Simulation summary

crystal & space group & case & functional & result \\
\hline
Ge$_2$In$_2$O$_7$ & Fd$\bar{3}$m, no. 227 & Ca replacing In, 1-in-8 replacement & DD-r2SCANH & net spin magnetization integrated over the cell 1 Bohr magnetons \\
Li2InGaSe4 & I-4 & Pb substituting for Ga, 1 in 5 & r2SCAN+rVV10 & net spin magnetization integrated over the cell 1 Bohr magnetons; largest atomic spin magnetic moment 0.143 Bohr magnetons \\